In3BiAlSb3 (R3m), Ge substituting for Al, 1 in 4 / DFT-PBE (remark: doubtful) / total spin moment per cell 0.220 Bohr magnetons / largest local spin magnetic moment μ_spin 0.028 Bohr magnetons